First-principles data

In-Ga-Zn oxide (amorphous, 3:1:2 metal atomic ratio), In atom (bonded to 5 O; to 6 O without the defect; 2.65 Å from the defect) at an O vacancy (charge +2; the missing O was bonded to 1 In, 1 Ga and 2 Zn; nearest metals Zn at 2.3 Å, In at 2.7 Å, Zn at 2.7 Å, Ga at 2.9 Å and Ga at 3.3 Å)
functional: r2SCAN
remark: not checked against measurements; a learned potential made the glass; without the cell's charged background, about 0.2 eV higher per unit of positive charge; with the core hole its sign may differ
initial-state In 1s binding-energy shift (relative to its element's mean in the defect-free film): 0.35 eV
initial-state In 1s binding-energy shift (relative to the same atom without the defect): 0.14 eV